Computed values

At the r2SCAN level, Sn₄Au₃PtY₄ (P4̄3m) shows a r2SCAN electron-phonon resistivity at room temperature in the lowest-resistivity direction of 26.89 μΩ cm, a resistivity anisotropy ρ_max/ρ_min (r2SCAN) of 1.00, a r2SCAN electron-phonon resistivity at 77 K in the Ziman approximation of 4.58 μΩ cm, a phonon-limited temperature coefficient of resistivity α (r2SCAN, 300 K) of 0.355 % per K, a Drude mean free time of electrons at room temperature from the r2SCAN functional of 23.4 fs and a Drude plasma frequency calculated with r2SCAN of 2.79 eV.
At the r2SCAN level, CdAu₅Si (P4/mmm) shows a r2SCAN electron-phonon resistivity at room temperature in the lowest-resistivity direction of 11.05 μΩ cm, a resistivity anisotropy ρ_max/ρ_min (r2SCAN) of 1.01, a r2SCAN electron-phonon resistivity at 77 K in the Ziman approximation of 2.41 μΩ cm, a phonon-limited temperature coefficient of resistivity α (r2SCAN, 300 K) of 0.345 % per K, a Drude mean free time of electrons at room temperature from the r2SCAN functional of 8.0 fs and a Drude plasma frequency calculated with r2SCAN of 7.44 eV.
At the r2SCAN level, HfSc₂B₆ (P6/mmm) shows a r2SCAN electron-phonon resistivity at room temperature in the lowest-resistivity direction of 8.40 μΩ cm, a resistivity anisotropy ρ_max/ρ_min (r2SCAN) of 1.52, a r2SCAN electron-phonon resistivity at 77 K in the Ziman approximation of 0.45 μΩ cm, a temperature coefficient of the phonon-limited resistivity at room temperature of 0.538 % per K, a Drude mean free time of electrons at room temperature from the r2SCAN functional of 19.7 fs and a Drude plasma frequency calculated with r2SCAN of 5.12 eV.
According to r2SCAN, Os₂HfSc (Fm3̄m) has a r2SCAN electron-phonon resistivity at room temperature in the lowest-resistivity direction of 5.61 μΩ cm, a resistivity anisotropy ρ_max/ρ_min (r2SCAN) of 1.00, a r2SCAN electron-phonon resistivity at 77 K in the Ziman approximation of 0.86 μΩ cm, a phonon-limited temperature coefficient of resistivity α (r2SCAN, 300 K) of 0.364 % per K, a τ_Drude(300 K) of 21.3 fs and a Drude plasma frequency calculated with r2SCAN of 6.40 eV.
According to r2SCAN, LiC₆ (R3̄m) has a r2SCAN electron-phonon resistivity at room temperature in the lowest-resistivity direction of 2.70 μΩ cm, a resistivity anisotropy ρ_max/ρ_min (r2SCAN) of 7.96, a r2SCAN electron-phonon resistivity at 77 K in the Ziman approximation of 0.26 μΩ cm, a phonon-limited temperature coefficient of resistivity α (r2SCAN, 300 K) of 0.634 % per K, a Drude mean free time of electrons at room temperature from the r2SCAN functional of 36.1 fs and a Drude plasma frequency calculated with r2SCAN of 5.96 eV. When LiC6 (P6/mmm) is measured, the plasma energy is 5.5 eV (in the basal plane, optical reflectance).
According to r2SCAN, PrNiZnAl3 (P-6m2) has a r2SCAN electron-phonon resistivity at room temperature in the lowest-resistivity direction of 27.33 μΩ cm, a resistivity anisotropy ρ_max/ρ_min (r2SCAN) of 1.11, a r2SCAN electron-phonon resistivity at 77 K in the Ziman approximation of 5.35 μΩ cm, a phonon-limited temperature coefficient of resistivity α (r2SCAN, 300 K) of 0.358 % per K, a τ_Drude(300 K) of 11.8 fs and a Drude plasma frequency calculated with r2SCAN of 3.76 eV.
At the r2SCAN level, HfIn₆YO₁₂ (R3̄) shows a r2SCAN electron-phonon resistivity at room temperature in the lowest-resistivity direction of 28.13 μΩ cm, a resistivity anisotropy ρ_max/ρ_min (r2SCAN) of 1.22, a phonon-limited electrical resistivity at 77 K from the Ziman formula of 1.59 μΩ cm, a phonon-limited temperature coefficient of resistivity α (r2SCAN, 300 K) of 0.478 % per K, a Drude mean free time of electrons at room temperature from the r2SCAN functional of 23.3 fs and a Drude plasma frequency calculated with r2SCAN of 2.57 eV.
At the r2SCAN level, Sn₆V₆Ho (P6/mmm) shows a r2SCAN electron-phonon resistivity at room temperature in the lowest-resistivity direction of 70.50 μΩ cm.
At the r2SCAN level, InCu₃ (I4/mmm) shows a r2SCAN electron-phonon resistivity at room temperature in the lowest-resistivity direction of 4.10 μΩ cm, a resistivity anisotropy ρ_max/ρ_min (r2SCAN) of 1.16, a r2SCAN electron-phonon resistivity at 77 K in the Ziman approximation of 0.84 μΩ cm, a phonon-limited temperature coefficient of resistivity α (r2SCAN, 300 K) of 0.348 % per K, a Drude mean free time of electrons at room temperature from the r2SCAN functional of 13.4 fs and a Drude plasma frequency calculated with r2SCAN of 9.21 eV.
At the r2SCAN level, Ti₄GeB₄N (P6̄m2) shows a r2SCAN electron-phonon resistivity at room temperature in the lowest-resistivity direction of 59.14 μΩ cm, a resistivity anisotropy ρ_max/ρ_min (r2SCAN) of 1.23, a r2SCAN electron-phonon resistivity at 77 K in the Ziman approximation of 4.19 μΩ cm, a temperature coefficient of the phonon-limited resistivity at room temperature of 0.454 % per K, a Drude mean free time of electrons at room temperature from the r2SCAN functional of 8.0 fs and a Drude plasma frequency calculated with r2SCAN of 3.10 eV.
According to r2SCAN, Ir₃Mg₂Dy (P3̄m1) has a r2SCAN electron-phonon resistivity at room temperature in the lowest-resistivity direction of 4.56 μΩ cm, a resistivity anisotropy ρ_max/ρ_min (r2SCAN) of 1.04, a r2SCAN electron-phonon resistivity at 77 K in the Ziman approximation of 0.93 μΩ cm, a phonon-limited temperature coefficient of resistivity α (r2SCAN, 300 K) of 0.350 % per K, a Drude mean free time of electrons at room temperature from the r2SCAN functional of 24.1 fs and a Drude plasma frequency calculated with r2SCAN of 6.59 eV.
At the r2SCAN level, AlGaZn (P3m1) shows a r2SCAN electron-phonon resistivity at room temperature in the lowest-resistivity direction of 5.81 μΩ cm, a resistivity anisotropy ρ_max/ρ_min (r2SCAN) of 1.13, a r2SCAN electron-phonon resistivity at 77 K in the Ziman approximation of 1.19 μΩ cm, a phonon-limited temperature coefficient of resistivity α (r2SCAN, 300 K) of 0.353 % per K, a Drude mean free time of electrons at room temperature from the r2SCAN functional of 5.9 fs and a Drude plasma frequency calculated with r2SCAN of 11.50 eV.
At the r2SCAN level, Be₁₂Ir₃NbLa₂ (P6/mmm) shows a r2SCAN electron-phonon resistivity at room temperature in the lowest-resistivity direction of 14.57 μΩ cm, a resistivity anisotropy ρ_max/ρ_min (r2SCAN) of 2.15, a phonon-limited electrical resistivity at 77 K from the Ziman formula of 3.51 μΩ cm, a phonon-limited temperature coefficient of resistivity α (r2SCAN, 300 K) of 0.398 % per K, a Drude mean free time of electrons at room temperature from the r2SCAN functional of 12.8 fs and a Drude plasma frequency calculated with r2SCAN of 4.11 eV.
At the r2SCAN level, AlBe₄Fe (F4̄3m) shows a r2SCAN electron-phonon resistivity at room temperature in the lowest-resistivity direction of 22.59 μΩ cm, a resistivity anisotropy ρ_max/ρ_min (r2SCAN) of 1.00, a r2SCAN electron-phonon resistivity at 77 K in the Ziman approximation of 1.09 μΩ cm, a phonon-limited temperature coefficient of resistivity α (r2SCAN, 300 K) of 0.496 % per K, a Drude mean free time of electrons at room temperature from the r2SCAN functional of 14.8 fs and a Drude plasma frequency calculated with r2SCAN of 3.82 eV.
At the r2SCAN level, NiSmGe₃ (Cmmm) shows a r2SCAN electron-phonon resistivity at room temperature in the lowest-resistivity direction of 20.68 μΩ cm.
At the r2SCAN level, Ni₄TbP₂ (P4₂/mnm) shows a r2SCAN electron-phonon resistivity at room temperature in the lowest-resistivity direction of 39.55 μΩ cm.
At the r2SCAN level, CuMgGe (P4/nmm) shows a r2SCAN electron-phonon resistivity at room temperature in the lowest-resistivity direction of 7.62 μΩ cm, a resistivity anisotropy ρ_max/ρ_min (r2SCAN) of 1.79, a r2SCAN electron-phonon resistivity at 77 K in the Ziman approximation of 1.35 μΩ cm, a phonon-limited temperature coefficient of resistivity α (r2SCAN, 300 K) of 0.364 % per K, a Drude mean free time of electrons at room temperature from the r2SCAN functional of 15.2 fs and a Drude plasma frequency calculated with r2SCAN of 6.00 eV.
According to r2SCAN, TaNb2O3 (P4/mmm) has a r2SCAN electron-phonon resistivity at room temperature in the lowest-resistivity direction of 18.93 μΩ cm, a resistivity anisotropy ρ_max/ρ_min (r2SCAN) of 1.08, a r2SCAN electron-phonon resistivity at 77 K in the Ziman approximation of 2.44 μΩ cm, a phonon-limited temperature coefficient of resistivity α (r2SCAN, 300 K) of 0.387 % per K, a Drude mean free time of electrons at room temperature from the r2SCAN functional of 8.7 fs and a Drude plasma frequency calculated with r2SCAN of 5.32 eV.
According to r2SCAN, Zr₄MgLiN₆ (Pmmm) has a r2SCAN electron-phonon resistivity at room temperature in the lowest-resistivity direction of 34.37 μΩ cm, a resistivity anisotropy ρ_max/ρ_min (r2SCAN) of 2.55, a r2SCAN electron-phonon resistivity at 77 K in the Ziman approximation of 2.85 μΩ cm, a temperature coefficient of the phonon-limited resistivity at room temperature of 0.465 % per K, a Drude mean free time of electrons at room temperature from the r2SCAN functional of 11.0 fs and a Drude plasma frequency calculated with r2SCAN of 3.20 eV.
According to r2SCAN, HfIn₇O₁₂ (R3̄) has a r2SCAN electron-phonon resistivity at room temperature in the lowest-resistivity direction of 18.03 μΩ cm, a resistivity anisotropy ρ_max/ρ_min (r2SCAN) of 1.22, a phonon-limited electrical resistivity at 77 K from the Ziman formula of 0.80 μΩ cm, a phonon-limited temperature coefficient of resistivity α (r2SCAN, 300 K) of 0.501 % per K, a Drude mean free time of electrons at room temperature from the r2SCAN functional of 32.0 fs and a Drude plasma frequency calculated with r2SCAN of 2.73 eV.
According to r2SCAN, WTaNa₂O₆ (R3̄) has a r2SCAN electron-phonon resistivity at room temperature in the lowest-resistivity direction of 12.67 μΩ cm, a resistivity anisotropy ρ_max/ρ_min (r2SCAN) of 1.03, a r2SCAN electron-phonon resistivity at 77 K in the Ziman approximation of 0.83 μΩ cm, a phonon-limited temperature coefficient of resistivity α (r2SCAN, 300 K) of 0.499 % per K, a Drude mean free time of electrons at room temperature from the r2SCAN functional of 22.9 fs and a Drude plasma frequency calculated with r2SCAN of 4.06 eV.
At the r2SCAN level, ReV₂H (I4̄m2) shows a r2SCAN electron-phonon resistivity at room temperature in the lowest-resistivity direction of 10.06 μΩ cm, a resistivity anisotropy ρ_max/ρ_min (r2SCAN) of 1.14, a r2SCAN electron-phonon resistivity at 77 K in the Ziman approximation of 0.94 μΩ cm, a phonon-limited temperature coefficient of resistivity α (r2SCAN, 300 K) of 0.399 % per K, a Drude mean free time of electrons at room temperature from the r2SCAN functional of 16.7 fs and a Drude plasma frequency calculated with r2SCAN of 5.29 eV.
At the r2SCAN level, Ti4B2C2O (P-6m2) shows a r2SCAN electron-phonon resistivity at room temperature in the lowest-resistivity direction of 20.45 μΩ cm.
According to r2SCAN, TiMg₂N₂ (P3̄m1) has a r2SCAN electron-phonon resistivity at room temperature in the lowest-resistivity direction of 11.88 μΩ cm, a resistivity anisotropy ρ_max/ρ_min (r2SCAN) of 10.38, a r2SCAN electron-phonon resistivity at 77 K in the Ziman approximation of 1.09 μΩ cm, a phonon-limited temperature coefficient of resistivity α (r2SCAN, 300 K) of 0.471 % per K, a Drude mean free time of electrons at room temperature from the r2SCAN functional of 16.6 fs and a Drude plasma frequency calculated with r2SCAN of 4.16 eV.
At the r2SCAN level, SnHf₂B₂ (R3̄m) shows a r2SCAN electron-phonon resistivity at room temperature in the lowest-resistivity direction of 11.25 μΩ cm, a resistivity anisotropy ρ_max/ρ_min (r2SCAN) of 2.20, a r2SCAN electron-phonon resistivity at 77 K in the Ziman approximation of 2.22 μΩ cm, a phonon-limited temperature coefficient of resistivity α (r2SCAN, 300 K) of 0.381 % per K, a τ_Drude(300 K) of 12.1 fs and a Drude plasma frequency calculated with r2SCAN of 5.42 eV.
According to r2SCAN, Ag₂PtLi₂ (R3̄m) has a r2SCAN electron-phonon resistivity at room temperature in the lowest-resistivity direction of 2.90 μΩ cm, a resistivity anisotropy ρ_max/ρ_min (r2SCAN) of 6.53, a r2SCAN electron-phonon resistivity at 77 K in the Ziman approximation of 0.73 μΩ cm, a phonon-limited temperature coefficient of resistivity α (r2SCAN, 300 K) of 0.363 % per K, a τ_Drude(300 K) of 23.9 fs and a Drude plasma frequency calculated with r2SCAN of 7.13 eV.
At the r2SCAN level, Sc₃Y₂Se₅ (R3̄m) shows a r2SCAN electron-phonon resistivity at room temperature in the lowest-resistivity direction of 57.28 μΩ cm, a resistivity anisotropy ρ_max/ρ_min (r2SCAN) of 1.04, a r2SCAN electron-phonon resistivity at 77 K in the Ziman approximation of 12.27 μΩ cm, a phonon-limited temperature coefficient of resistivity α (r2SCAN, 300 K) of 0.345 % per K, a Drude mean free time of electrons at room temperature from the r2SCAN functional of 2.8 fs and a Drude plasma frequency calculated with r2SCAN of 5.50 eV.
At the r2SCAN level, DyZnGa (P-6m2) shows a r2SCAN electron-phonon resistivity at room temperature in the lowest-resistivity direction of 16.19 μΩ cm.
At the r2SCAN level, PbPd₂Dy₂ (P4/mbm) shows a r2SCAN electron-phonon resistivity at room temperature in the lowest-resistivity direction of 19.39 μΩ cm, a resistivity anisotropy ρ_max/ρ_min (r2SCAN) of 1.77, a r2SCAN electron-phonon resistivity at 77 K in the Ziman approximation of 5.97 μΩ cm, a phonon-limited temperature coefficient of resistivity α (r2SCAN, 300 K) of 0.341 % per K, a τ_Drude(300 K) of 9.4 fs and a Drude plasma frequency calculated with r2SCAN of 4.37 eV.
At the r2SCAN level, Li2PdAs (F-43m) shows a r2SCAN electron-phonon resistivity at room temperature in the lowest-resistivity direction of 27.11 μΩ cm, a resistivity anisotropy ρ_max/ρ_min (r2SCAN) of 1.00, a r2SCAN electron-phonon resistivity at 77 K in the Ziman approximation of 5.37 μΩ cm, a phonon-limited temperature coefficient of resistivity α (r2SCAN, 300 K) of 0.353 % per K, a Drude mean free time of electrons at room temperature from the r2SCAN functional of 5.3 fs and a Drude plasma frequency calculated with r2SCAN of 5.85 eV.
According to r2SCAN, ReRh3Be16Al4 (P-43m) has a r2SCAN electron-phonon resistivity at room temperature in the lowest-resistivity direction of 31.37 μΩ cm, a resistivity anisotropy ρ_max/ρ_min (r2SCAN) of 1.00, a r2SCAN electron-phonon resistivity at 77 K in the Ziman approximation of 1.77 μΩ cm, a temperature coefficient of the phonon-limited resistivity at room temperature of 0.518 % per K, a Drude mean free time of electrons at room temperature from the r2SCAN functional of 18.9 fs and a Drude plasma frequency calculated with r2SCAN of 2.87 eV.
At the r2SCAN level, PrAg2Al3 (P6/mmm) shows a r2SCAN electron-phonon resistivity at room temperature in the lowest-resistivity direction of 18.11 μΩ cm, a resistivity anisotropy ρ_max/ρ_min (r2SCAN) of 1.08, a r2SCAN electron-phonon resistivity at 77 K in the Ziman approximation of 3.22 μΩ cm, a phonon-limited temperature coefficient of resistivity α (r2SCAN, 300 K) of 0.360 % per K, a Drude mean free time of electrons at room temperature from the r2SCAN functional of 14.1 fs and a Drude plasma frequency calculated with r2SCAN of 4.32 eV.